{"formula": "TiO2-HfO2 glass (molar ratio 79:21)", "xc": "r²SCAN", "remark": "a learned potential made the glass", "static relative permittivity": 27.6}
{"formula": "SiO2–Al2O3–ZrO2 glass (64 mol% SiO2, 14.3 mol% Al2O3, 21.7 mol% ZrO2)", "xc": "r²SCAN", "remark": "a learned potential made the glass", "static relative permittivity": 6.88}